With PET-OMat-S (machine-learned potential), we obtain for A15 Mo3Ge an average volume per atom of 15.2 Å³/atom. With DFT-PBEsol, we obtain for TiNb (space group Pm-3m) a theoretical density of 6.973 g cm⁻³, a nearest-neighbor distance averaged over all atoms of 2.792 Å, a lattice parameter a of 3.224 Å and an average nearest-neighbor distance at the 8-coordinate Nb site of 2.792 Å.